Simulation summary

Formula  Case  Functional  Remark  Result
oxygen interstitial near the heterointerface of an amorphous HfO₂ film on amorphous InGaZnO₄  interface 1, depth 3.8 Å (a-HfO₂), coordinated by 3 Hf at charge +2 and by 1 Ga, 2 Hf, 1 In at charge -2  DFT-HSE06  one site in one model; shallow levels aren't counted; a charge that is stable in HSE06 wasn't tried in r2SCAN; the defect moves or rebonds away from this site; its depth differs with its charge  most stable defect charge state with the Fermi energy at the amorphous InGaZnO₄ valence-band edge 2 e; stable defect charge for the Fermi level at the bottom of the conduction band of amorphous InGaZnO₄ -2 e
nitrogen interstitial near the heterointerface of an amorphous SiO₂ film on amorphous InGaZnO₄  1.8 Å into the amorphous InGaZnO4 from interface 2, bonded to 1 Ga + 2 O at charge +3, bonded to 1 In + 1 O + 1 Si + 1 Zn at charge -1  HISS  one site in one model; shallow levels aren't counted; a more oxidized form may be more stable  most stable defect charge state with the Fermi energy at the amorphous InGaZnO₄ valence-band edge 3 e; stable defect charge for the Fermi level at the bottom of the conduction band of amorphous InGaZnO₄ 0.00 e
O vacancy with added NH near the interface of amorphous Al₂O₃ on amorphous InGaZnO₄  0.4 Å into the a-Al₂O₃ from interface 2  HISS  one site in one model; shallow levels aren't counted; the passivant doesn't stay bonded at the defect; includes a wider rearrangement of the stack; a more oxidized form may be more stable; a charge that is stable in HSE06 wasn't tried in r2SCAN  most stable defect charge state with the Fermi energy at the amorphous InGaZnO₄ valence-band edge 6 e